Calculated properties

Compound  System  Theory  Vacuum work function [eV]
NbSnS4  sheet  DFT-PBEsol  5.7